ordered Mg0.5Zn0.5Se0.5S0.5 (space group R3m)
functional: r²SCAN + spin-orbit coupling
spin-orbit split-off energy: 0.29 eV
energy separation of the spin-split valence bands: 0.00 meV
CB spin splitting: 0.00 meV
CB spin-splitting coefficient α: 0.05 eV Å

CaYCuSe2S (space group Cmcm)
functional: r²SCAN + spin-orbit coupling
spin-orbit split-off energy: 0.11 eV
energy separation of the spin-split valence bands: 0.00 meV
VB spin-splitting coefficient α: 0.00 eV Å
CB spin splitting: 0.00 meV
CB spin-splitting coefficient α: 0.00 eV Å

K3SbTe4 (space group I-43m)
functional: r²SCAN + spin-orbit coupling
spin-orbit split-off energy: 0.53 eV
energy separation of the spin-split valence bands: 4 meV
CB spin splitting: 0.00 meV

ordered FrI0.5Cl0.5 (space group R-3m)
functional: r²SCAN + spin-orbit coupling
spin-orbit split-off energy: 0.95 eV
energy separation of the spin-split valence bands: 0.00 meV
VB spin-splitting coefficient α: 0.00 eV Å
CB spin splitting: 0.00 meV
CB spin-splitting coefficient α: 0.00 eV Å

Ca2TeI2 (space group R-3m)
functional: r²SCAN + spin-orbit coupling
spin-orbit split-off energy: 0.82 eV
energy separation of the spin-split valence bands: 0.00 meV
VB spin-splitting coefficient α: 0.00 eV Å
CB spin splitting: 0.00 meV
CB spin-splitting coefficient α: 0.00 eV Å

Mg4P6N12Se (space group I-43m)
functional: r²SCAN + spin-orbit coupling
spin-orbit split-off energy: 0.074 eV
energy separation of the spin-split valence bands: 0.00 meV
CB spin splitting: 0.00 meV

Sr6Te5Se (space group C2/m)
functional: r²SCAN + spin-orbit coupling
spin-orbit split-off energy: 0.80 eV
energy separation of the spin-split valence bands: 0.00 meV
VB spin-splitting coefficient α: 0.00 eV Å
CB spin splitting: 0.00 meV
CB spin-splitting coefficient α: 0.00 eV Å

Cu2MgSiTe3S (space group Cm)
functional: r²SCAN + spin-orbit coupling
spin-orbit split-off energy: 0.33 eV
energy separation of the spin-split valence bands: 7 meV
VB spin-splitting coefficient α: 0.22 eV Å
CB spin splitting: 8 meV
CB spin-splitting coefficient α: 0.25 eV Å

ZnBeSe2 (space group P-4m2)
functional: r²SCAN + spin-orbit coupling
spin-orbit split-off energy: 0.39 eV
energy separation of the spin-split valence bands: 0.00 meV
CB spin splitting: 0.00 meV

defect chalcopyrite ZnGa2S4 (space group I-4)
functional: r²SCAN + spin-orbit coupling
spin-orbit split-off energy: 0.075 eV
energy separation of the spin-split valence bands: 0.00 meV
CB spin splitting: 0.00 meV

Ca2HfS4 (space group Cmmm)
functional: r²SCAN + spin-orbit coupling
spin-orbit split-off energy: 0.13 eV
energy separation of the spin-split valence bands: 0.00 meV
VB spin-splitting coefficient α: 0.00 eV Å
CB spin splitting: 0.00 meV
CB spin-splitting coefficient α: 0.00 eV Å

NaAgAl2Te4 (space group I-4)
functional: r²SCAN + spin-orbit coupling
spin-orbit split-off energy: 0.71 eV
energy separation of the spin-split valence bands: 33 meV
VB spin-splitting coefficient α: 0.40 eV Å
CB spin splitting: 0.00 meV

Na4OAt2 (space group I4/mmm)
functional: r²SCAN + spin-orbit coupling
spin-orbit split-off energy: 0.37 eV
energy separation of the spin-split valence bands: 0.00 meV
VB spin-splitting coefficient α: 0.00 eV Å
CB spin splitting: 0.00 meV
CB spin-splitting coefficient α: 0.00 eV Å

AgAl5Te8 (space group C2)
functional: r²SCAN + spin-orbit coupling
spin-orbit split-off energy: 0.51 eV
energy separation of the spin-split valence bands: 0.00 meV
VB spin-splitting coefficient α: 0.11 eV Å
CB spin splitting: 6 meV
CB spin-splitting coefficient α: 0.41 eV Å

Ba4La3F17 (space group P1)
functional: r²SCAN + spin-orbit coupling
spin-orbit split-off energy: 0.051 eV
energy separation of the spin-split valence bands: 0.00 meV
CB spin splitting: 3 meV

Cu4TiTe4 (space group I-42m)
functional: r²SCAN + spin-orbit coupling
spin-orbit split-off energy: 0.16 eV
energy separation of the spin-split valence bands: 150 meV
VB spin-splitting coefficient α: 1.3 eV Å
CB spin splitting: 12 meV